Computed values

isolated slab with 8 metal-atom layers built from bulk ferroelectric Pca21 ZrO2 in the (101) orientation, polar axis c, with 1 × (F⁻ added on the positive face and O replaced by F on the negative face) per 37 Å² cell by HSE06 on r²SCAN+rVV10 geometries (remark: not checked against measurements; the k-mesh can miss a band edge) => IE (positive polar face) 7.54 eV, ionization energy (IE) at the face with negative polarization charge 8.21 eV, depth of the conduction band minimum below the vacuum level of the positive polar face 2.25 eV, EA (negative polar face) 2.92 eV, calculated energy gap (counting any surface states) 5.28 eV
free-standing (110) slab of monoclinic (P21/c) HfO2 with 8 cation layers, with 1 H2O taken up on each face per 38 Å² cell by one-shot HSE06 on r²SCAN+rVV10 orbitals and geometries (remark: this method missed its lab check; sensitive to the arrangement of H; the k-mesh can miss a band edge) => ionisation potential from the bulk valence band maximum averaged over the two faces 7.66 eV
a free-standing (001) film of 6 cation layers cut from tetragonal (P42/nmc) Hf0.5Zr0.5O2, indexed on a 3.6 × 3.6 × 5.2 Å cell, Hf and Zr in alternate planes, 2×1 cell, bare by one-shot HSE06 on r²SCAN+rVV10 orbitals and geometries (remark: this method missed its lab check; it may have no barrier to the lower form; only metastable; the k-mesh can miss a band edge) => ionisation potential from the bulk valence band maximum averaged over the two faces 8.93 eV